First-principles data

[DFT (r2SCAN)] CaTaNO2 [I4/mcm]: one-third of the trace of the high-frequency dielectric tensor = 6.992, mean long-wavelength refractive index = 2.644
[DFT (PBEsol)] Cs2LiInCl6 [P-3m1]: hole eff. mass (directional harmonic avg.) = 1.806 m_0, shear modulus (VRH average) = 5.82 GPa, Young's modulus (Voigt–Reuss–Hill average) = 15.33 GPa, elastic constant C11 = 27.50 GPa, elastic constant C12 = 9.27 GPa
[OFR2] cubic FeBaO3, at 6 GPa: DOS near E_F (about ±0.2 eV) = 0.225 states/eV per atom, spin polarization near the Fermi level = -25.19 %, largest local magnetic moment (spin contribution) = 2.819 μ_B
[PET-OMat-S (machine-learned potential)] CaHfO3 [R-3]: cell volume per atom = 14 Å³/atom
[AM05] Rh3FeMn2Zr6 [Cmmm, no. 65]: cell volume per atom = 16 Å³/atom
[DFT (r2SCAN)] Al3CoSc3Si2 [P-62m, no. 189]: basal-plane resistivity due to electron-phonon scattering at room temperature = 31.31 μΩ·cm, phonon resistivity ρ_ph parallel to c at room temperature = 29.08 μΩ·cm, λ_ep = 0.225, mean free path l_e of conduction electrons at room temperature = 9.723 nm
[TASK] Al3PAsSb [Cm, no. 8] (remark: doubtful): hole eff. mass (directional harmonic avg.) = 0.409 m_0
[PET-OMat-S (machine-learned potential)] LiNa3Cs2SbAs [Pm, no. 6]: formation energy from the elements = -0.4 eV atom⁻¹